Simulation summary

At the HSE06-D3(BJ)//r2SCAN+rVV10 level, RuO4 adsorbed on a full inhibitor layer of 2,2,6,6-tetramethyl-3,5-heptanedione (enol) (bound by Hthd + OH* → C11H19O2* + H2O; 1.4 per nm²), less one molecule per cell, on amorphous SiO2 with 4.1×10¹⁴ OH/cm² (1.45 nm² of surface per supercell) (remark: not checked against measurements; one patch of a glass that a learned potential made; the slab has a lower form) shows a molecular adsorption energy (negative if bound) of -0.59 eV.